Simulation summary

hafnium diboride [P6/mmm], silver impurity atoms dissolved, rich limits set by the pure elements or spontaneous vacancies, ignoring other compounds / optB86b-vdW on r²SCAN geometries (remark: the same calculation in r2SCAN missed its lab check; may not be converged with the cell's size; this route is in doubt) / activation energy for Hf-vacancy-mediated diffusion at equilibrium under Hf-rich conditions, referenced to the most stable site: 11.37 eV / B-rich equilibrium activation enthalpy of diffusion via V_Hf, with its most stable site as the zero of energy: 6.68 eV
hafnium(IV) carbide [Fm-3m], gallium impurity atoms dissolved, rich limits set by the pure elements or spontaneous vacancies, ignoring other compounds / RPBE on r²SCAN geometries (remark: the same calculation in r2SCAN missed its lab check; this route is in doubt) / activation energy for Hf-vacancy-mediated diffusion at equilibrium under Hf-rich conditions, referenced to the most stable site: 12.18 eV / C-rich equilibrium activation enthalpy of diffusion via V_Hf, with its most stable site as the zero of energy: 8.95 eV
hafnium(III) nitride [Fm-3m], calcium impurity atoms dissolved, rich limits set by the pure elements or spontaneous vacancies, ignoring other compounds / PBEsol on r²SCAN geometries (remark: the same calculation in r2SCAN missed its lab check) / activation energy for Hf-vacancy-mediated diffusion at equilibrium under Hf-rich conditions, referenced to the most stable site: 6.78 eV / N-rich equilibrium activation enthalpy of diffusion via V_Hf, with its most stable site as the zero of energy: 4.89 eV